Computed values

Calculations on an O atom (bonded to 1 In, 1 Ga and 1 Zn at 1.83 to 2.12 Å) in melt-quenched amorphous InGaZnO4 (quench rate 3 K/ps) (defect-free, quenched sample 2) with r2SCAN meta-GGA (remark: such values missed their lab check; a learned potential made the glass) yield a ¹⁷O quadrupole coupling C_Q (eQV_zz/h) of 3.50 MHz and an asymmetry parameter of the nuclear quadrupole interaction of 0.37.